| Crystal | System | Method | Remark | Result |
|---|---|---|---|---|
| reaction Si3H8* + F* → SiH3SiH2SiH2* + HF* on Si-terminated IrSi(011) (axes b < a < c) precovered with 5.1 F per nm² | 1.57 nm² cell | RPBE//rev-vdW-DF2 | the barrier may be too high, as the path starts above the reactants' lowest state; the layer rearranges into a higher form than its reference, and a lower one may exist; only an estimate, as no saddle converged; the clean surface's value is doubtful; further bonds break past the saddle | ETS(covered) − ETS(clean), both relative to the gas phase 1.19 eV |
| A-lanthanum oxide | O-Zr pair (O_i–Zr_La), charge +2, spin 1/2, about C1 symmetry, nucleus: O with 1 Zr at 2.10 Å, 1 O at 2.41 Å and 3 La at 2.52 to 2.57 Å, 2.41 Å from the atom with the most spin | r²SCAN on HSE06 geometries | - | CQ(¹⁷O) -1.57 MHz; N↑ − N↓ in the atom's Voronoi cell 0.146 electrons |
| fluorine-modified reconstructed m-HfO2(001), with O replaced by 2 F (0.9 per 100 Å²) | recoil ejection of HfF from the surface, kick along the outward normal to the group HfF as a whole with ligands that it shared with its neighbours, which has 5 Hf-O and 1 F-Hf bonds to the surface and whose Hf lies 1.20 Å below the highest atom, 1.06 nm² cell at 0 K, one trajectory after a recoil of 18.98 eV, the departing fragment being the kicked atoms with any ligands that hung on them, less any that have broken away | r²SCAN molecular dynamics | - | normal kinetic energy of the departing fragment at 13.65 fs 16.69 eV; normal kinetic energy of the departing fragment at 24.95 fs 13.96 eV; normal kinetic energy of the departing fragment at 39.68 fs 11.11 eV; normal kinetic energy of the departing fragment at 55.91 fs 9.21 eV; normal kinetic energy of the departing fragment at 73.56 fs 6.91 eV; normal kinetic energy of the departing fragment at 95.94 fs 4.54 eV |
| (0001) face of beta-Si3N4 carrying 6.0 NH2 sites and 6.0 NH sites per nm² | band of the twist of NH2 bonded to Hf and Si (mixed with the rock of NH2 bonded to Hf and Si; the lower in wavenumber of 2 such; one mode per cell) at the reacting site after the step N-H* + N-HfCl3* → (N)2HfCl2* + HCl (earlier: HfCl4 binds at N-H and loses Cl as HCl), 1.5 nm² cell | rev-vdW-DF2 | not checked against measurements; the product may have lower forms | IR band intensity per simulation cell (electric field along the surface normal) 2.4 km/mol |